First-principles data

Ca₂SeF₂ (I4/mmm) by HSE06 hybrid DFT → electron effective mass 1.27 mₑ
CuAgGa₂S₂Se₂ (P1) by r2SCAN meta-GGA → electron effective mass 0.13 mₑ
scandium orthoaluminate (R3c) by r²SCAN+D3(BJ) → electron effective mass 2.77 mₑ
LiAgPbSnS₂Se₂ (P1) by DFT (PBEsol) (remark: doubtful) → electron effective mass 0.55 mₑ
Cd₂Zn₂SeS₃ (C2) by r2SCAN meta-GGA → electron effective mass 0.16 mₑ
AgTlTe (Cmcm) by r2SCAN meta-GGA → electron effective mass 0.12 mₑ
Na3Li5Te4 (P-43m) by DFT (PBEsol) → electron effective mass 0.24 mₑ
NaTl2TaO4 (Cm) by N12 → electron effective mass 0.66 mₑ
In₂Al₃P₂Sb₃ (R3m) by mBEEF (remark: doubtful: the gap is so narrow that the bands may be inverted) → electron effective mass 0.12 mₑ
ZrPbO₄ (I4₁md) by r²SCAN+rVV10 → electron effective mass 0.29 mₑ
AcLuSe3 (Cmcm) by HISS → electron effective mass 0.45 mₑ
Zn₂HgBiI₃ (Pm) by HSE06 hybrid DFT → electron effective mass 0.07 mₑ
Mg₂SnSiN₄ (I4̄2m) by PBEsol+D3(BJ) → electron effective mass 0.23 mₑ
InGa4P5 (R3m) by rev-vdW-DF2 → electron effective mass 0.08 mₑ
Rb₂PbSe₂O₈ (R3̄m) by EV93 → electron effective mass 0.66 mₑ
InPbCrF₆ (P3) by rVV10 → electron effective mass 1.10 mₑ
Zn₂OS (Pmmn) by r²SCAN+rVV10 → electron effective mass 0.42 mₑ
GaAl₂As₂Sb (I4̄m2) by r2SCAN meta-GGA → electron effective mass 0.20 mₑ
calcium disulphide (I4/mcm) by DFT-LDA → electron effective mass 0.59 mₑ
Cs₂CaI₃Cl (Immm) by r2SCAN meta-GGA → electron effective mass 0.58 mₑ
RbLiCdO₂ (P3m1) by MS-PBEl (remark: doubtful: the cell isn't fully relaxed) → electron effective mass 0.30 mₑ
Ra4SO3 (C2/m) by HSE06 hybrid DFT → electron effective mass 0.31 mₑ
RbK4AuBi2 (R-3m) by r2SCAN meta-GGA → electron effective mass 0.17 mₑ
Li₂BeS₂ (Ibam) by r2SCAN meta-GGA → electron effective mass 0.81 mₑ
Rb₂NaLiZn₂O₄ (Cm) by DFT (PBEsol) → electron effective mass 0.30 mₑ
K₂BaMo₂O₈ (R3̄m) by BEEF-vdW → electron effective mass 2.76 mₑ
lutetium disilicate (P2₁/c) by DFT-LDA → electron effective mass 0.46 mₑ
KLaPo₂ (P6₃/mmc) by LDA+U → electron effective mass 0.52 mₑ
TeSe₅ (C2) by TASK → electron effective mass 0.12 mₑ
Cs₄GaI₅ (I4) by r2SCAN meta-GGA (remark: doubtful) → electron effective mass 0.77 mₑ
GaAl₃As₂Sb₂ (Cm) by DFT-LDA → electron effective mass 0.10 mₑ
ordered ZnS₀.₂₅Te₀.₇₅ (P3m1) by PBEsol+U → electron effective mass 0.15 mₑ